DFT results

When Co2Zn2Ge in P-3m1 (-2.4% uniaxial strain along [11-20]) is calculated with DFT-r2SCAN, the strain averaged over the two transverse directions is 0.831 %.
We ran DFT-r2SCAN on Hf2MnRh in P4/mmm, #123 (+1.6% strain applied along the [110] axis) and found that its strain averaged over the two transverse directions is -0.481 %.
When Nb2MoCo in P4/mmm, #123 (+1.2% strain applied along the [001] axis) is calculated with DFT-r2SCAN, the strain averaged over the two transverse directions is -0.311 %.
When Co4Si in I4/m, #87 (-1.5% strain applied along the [001] axis) is calculated with DFT-r2SCAN, the strain averaged over the two transverse directions is 0.559 %.
We ran DFT-PBEsol on SrMnGe in P4/nmm, #129 (+2% strain applied along the [001] axis) and found that its strain averaged over the two transverse directions is -0.313 %.
When YPtAuAg in I-4m2, #119 (+1% strain applied along the [001] axis) is calculated with DFT-r2SCAN, the strain averaged over the two transverse directions is -0.506 %.
When Al3NPAs in P3m1, #156 (-1% strain applied along the [1-100] axis) is calculated with DFT-r2SCAN, the strain averaged over the two transverse directions is 0.301 %.
When Cs2Bi2O5 in P1, #1 (-0.75% strain applied along the [100] axis) is calculated with DFT-PBEsol, the strain averaged over the two transverse directions is 0.633 %.